Computed values

Ho2Zn6Si3 in P-62m; r²SCAN; E_surf for the lowest-energy termination of the most easily formed face: 1.08 J m-2; WF of the most easily formed facet in its most stable termination: 4.08 eV; top-view Si coverage of the most stable facet: 33 %
Ba2Nb4O7 in I4/mmm; r²SCAN; E_surf for the lowest-energy termination of the most easily formed face: 0.61 J m-2; WF of the most easily formed facet in its most stable termination: 1.06 eV
Y3O4 in Cmcm; r²SCAN; E_surf for the lowest-energy termination of the most easily formed face: 0.92 J m-2; WF of the most easily formed facet in its most stable termination: 3.08 eV
CsSc8Ge2S8 in P2/m; r²SCAN; E_surf for the lowest-energy termination of the most easily formed face: 0.19 J m-2; WF of the most easily formed facet in its most stable termination: 1.33 eV
BaZnAl4Si2 in P4/mmm; r²SCAN; E_surf for the lowest-energy termination of the most easily formed face: 0.54 J m-2; WF of the most easily formed facet in its most stable termination: 1.40 eV
BaSc3Ru2Ge in No. 139; r²SCAN; E_surf for the lowest-energy termination of the most easily formed face: 0.26 J m-2; WF of the most easily formed facet in its most stable termination: 1.98 eV
Ho14Si4As13 in No. 164, element: Si; r²SCAN; E_surf for the lowest-energy termination of the most easily formed face: 0.68 J m-2; WF of the most easily formed facet in its most stable termination: 4.84 eV; top-view Si coverage of the most stable facet: 85 %
SrLu3Zr8N12 in No. 10; r²SCAN; E_surf for the lowest-energy termination of the most easily formed face: 0.91 J m-2; WF of the most easily formed facet in its most stable termination: 1.78 eV
Ca3LaO4 in No. 221; r²SCAN; E_surf for the lowest-energy termination of the most easily formed face: 0.61 J m-2; WF of the most easily formed facet in its most stable termination: 3.07 eV
RbSc4FeIrTe2 in No. 123; r²SCAN; E_surf for the lowest-energy termination of the most easily formed face: 0.24 J m-2
KHf3N4 in R-3m; r2SCAN+rVV10; E_surf for the lowest-energy termination of the most easily formed face: 0.76 J m-2; WF of the most easily formed facet in its most stable termination: 2.64 eV
CsNb16V9Cr12Si6Bi2 in No. 187; r²SCAN; E_surf for the lowest-energy termination of the most easily formed face: 0.18 J m-2; WF of the most easily formed facet in its most stable termination: 1.65 eV